Q: What does AMSET without the carriers' screening of phonons (r2SCAN's bands fitted to HSE06's, with spin-orbit coupling) give for ordered AgIn0.5Ga0.5S2 (I-4)?
A: The fraction of electron scattering due to polar phonons in the pure crystal at 900 K is 92 %, the AMSET n-type PF_best/PF_worst at 900 K and the optimal doping for the best axis is 1.0, the maximum n-type power factor along the best axis at 900 K (AMSET) is 5.0 μW/(cm K²), the electrical conductivity at an electron concentration of 10¹⁹ cm⁻³ and 900 K (AMSET) is 80 S/cm and the AMSET-calculated mobility at 900 K for an electron concentration of 10¹⁹ cm⁻³ is 50 cm2/V·s.

Q: What does AMSET without the carriers' screening of phonons (r2SCAN's bands fitted to HSE06's, with spin-orbit coupling) give for SnGaAgSe4 (I-4)?
A: The fraction of electron scattering due to polar phonons in the pure crystal at 900 K is 94 %, the AMSET n-type PF_best/PF_worst at 900 K and the optimal doping for the best axis is 1.7, the maximum n-type power factor along the best axis at 900 K (AMSET) is 6.3 μW/(cm K²), the electrical conductivity at an electron concentration of 10¹⁹ cm⁻³ and 900 K (AMSET) is 88 S/cm and the AMSET-calculated mobility at 900 K for an electron concentration of 10¹⁹ cm⁻³ is 55 cm2/V·s.

Q: What does AMSET without the carriers' screening of phonons (r2SCAN's bands fitted to HSE06's, with spin-orbit coupling) give for ZnO (F-43m)?
A: The fraction of electron scattering due to polar phonons in the pure crystal at 900 K is 92 %, the AMSET n-type PF_best/PF_worst at 900 K and the optimal doping for the best axis is 1.0, the maximum n-type power factor along the best axis at 900 K (AMSET) is 3.5 μW/(cm K²), the electrical conductivity at an electron concentration of 10¹⁹ cm⁻³ and 900 K (AMSET) is 40 S/cm and the AMSET-calculated mobility at 900 K for an electron concentration of 10¹⁹ cm⁻³ is 25 cm2/V·s.

Q: What does AMSET without the carriers' screening of phonons (r2SCAN's bands fitted to HSE06's, with spin-orbit coupling) give for ZnMg2As2 (P3m1)?
A: The fraction of electron scattering due to polar phonons in the pure crystal at 900 K is 91 %, the AMSET n-type PF_best/PF_worst at 900 K and the optimal doping for the best axis is 3.1, the maximum n-type power factor along the best axis at 900 K (AMSET) is 38.2 μW/(cm K²), the electrical conductivity at an electron concentration of 10¹⁹ cm⁻³ and 900 K (AMSET) is 65 S/cm and the AMSET-calculated mobility at 900 K for an electron concentration of 10¹⁹ cm⁻³ is 41 cm2/V·s.

Task: estimate the AMSET without the carriers' screening of phonons (r2SCAN's bands fitted to HSE06's, with spin-orbit coupling) result for calcite-type gallium orthoborate.
Answer: fraction of electron scattering due to polar phonons in the pure crystal at 900 K 94 %, AMSET n-type PF_best/PF_worst at 900 K and the optimal doping for the best axis 2.8, maximum n-type power factor along the best axis at 900 K (AMSET) 3.5 μW/(cm K²), electrical conductivity at an electron concentration of 10¹⁹ cm⁻³ and 900 K (AMSET) 8 S/cm and AMSET-calculated mobility at 900 K for an electron concentration of 10¹⁹ cm⁻³ 5 cm2/V·s

Task: estimate the AMSET without the carriers' screening of phonons (r2SCAN's bands fitted to HSE06's, with spin-orbit coupling) result for chalcopyrite BeSiSb2.
Answer: fraction of electron scattering due to polar phonons in the pure crystal at 900 K 76 %, AMSET n-type PF_best/PF_worst at 900 K and the optimal doping for the best axis 1.1, maximum n-type power factor along the best axis at 900 K (AMSET) 83.1 μW/(cm K²), electrical conductivity at an electron concentration of 10¹⁹ cm⁻³ and 900 K (AMSET) 264 S/cm and AMSET-calculated mobility at 900 K for an electron concentration of 10¹⁹ cm⁻³ 163 cm2/V·s

Task: estimate the AMSET without the carriers' screening of phonons (r2SCAN's bands fitted to HSE06's, with spin-orbit coupling) result for CaRh2O4 (Pnma).
Answer: fraction of electron scattering due to polar phonons in the pure crystal at 900 K 93 %, AMSET n-type PF_best/PF_worst at 900 K and the optimal doping for the best axis 1.7, maximum n-type power factor along the best axis at 900 K (AMSET) 6.3 μW/(cm K²), electrical conductivity at an electron concentration of 10¹⁹ cm⁻³ and 900 K (AMSET) 4 S/cm and AMSET-calculated mobility at 900 K for an electron concentration of 10¹⁹ cm⁻³ 2 cm2/V·s

Task: estimate the AMSET without the carriers' screening of phonons (r2SCAN's bands fitted to HSE06's, with spin-orbit coupling) result for zinc-blende cadmium(II) selenide.
Answer: fraction of electron scattering due to polar phonons in the pure crystal at 900 K 95 %, AMSET n-type PF_best/PF_worst at 900 K and the optimal doping for the best axis 1.0, maximum n-type power factor along the best axis at 900 K (AMSET) 4.6 μW/(cm K²), electrical conductivity at an electron concentration of 10¹⁹ cm⁻³ and 900 K (AMSET) 132 S/cm and AMSET-calculated mobility at 900 K for an electron concentration of 10¹⁹ cm⁻³ 83 cm2/V·s

Task: estimate the AMSET without the carriers' screening of phonons (r2SCAN's bands fitted to HSE06's, with spin-orbit coupling) result for Al2InP3 (Cc).
Answer: fraction of electron scattering due to polar phonons in the pure crystal at 900 K 90 %, AMSET n-type PF_best/PF_worst at 900 K and the optimal doping for the best axis 1.4, maximum n-type power factor along the best axis at 900 K (AMSET) 34.0 μW/(cm K²), electrical conductivity at an electron concentration of 10¹⁹ cm⁻³ and 900 K (AMSET) 62 S/cm and AMSET-calculated mobility at 900 K for an electron concentration of 10¹⁹ cm⁻³ 39 cm2/V·s

Task: estimate the AMSET without the carriers' screening of phonons (r2SCAN's bands fitted to HSE06's, with spin-orbit coupling) result for RbLaS4 (P4/nbm).
Answer: fraction of electron scattering due to polar phonons in the pure crystal at 900 K 92 %, AMSET n-type PF_best/PF_worst at 900 K and the optimal doping for the best axis 100.0, maximum n-type power factor along the best axis at 900 K (AMSET) 26.4 μW/(cm K²), electrical conductivity at an electron concentration of 10¹⁹ cm⁻³ and 900 K (AMSET) 6 S/cm and AMSET-calculated mobility at 900 K for an electron concentration of 10¹⁹ cm⁻³ 4 cm2/V·s

Task: estimate the AMSET without the carriers' screening of phonons (r2SCAN's bands fitted to HSE06's, with spin-orbit coupling) result for CdMg5O6 (C2/m).
Answer: fraction of electron scattering due to polar phonons in the pure crystal at 900 K 99 %, AMSET n-type PF_best/PF_worst at 900 K and the optimal doping for the best axis 1.0, maximum n-type power factor along the best axis at 900 K (AMSET) 2.0 μW/(cm K²), electrical conductivity at an electron concentration of 10¹⁹ cm⁻³ and 900 K (AMSET) 16 S/cm and AMSET-calculated mobility at 900 K for an electron concentration of 10¹⁹ cm⁻³ 10 cm2/V·s

Task: estimate the AMSET without the carriers' screening of phonons (r2SCAN's bands fitted to HSE06's, with spin-orbit coupling) result for ULa6O12 (R-3).
Answer: fraction of electron scattering due to polar phonons in the pure crystal at 900 K 0.00 %, AMSET n-type PF_best/PF_worst at 900 K and the optimal doping for the best axis 1.4, maximum n-type power factor along the best axis at 900 K (AMSET) 0.0 μW/(cm K²), electrical conductivity at an electron concentration of 10¹⁹ cm⁻³ and 900 K (AMSET) 0.00 S/cm and AMSET-calculated mobility at 900 K for an electron concentration of 10¹⁹ cm⁻³ 0.0 cm2/V·s